Simulation summary

ScNbC₂ (10-10) surface in R-3m, slab thickness = 3.7 Å by AM05 (remark: doubtful: the gap is so narrow that the bands may be crossed or inverted) → computed band gap Eg 0.1 eV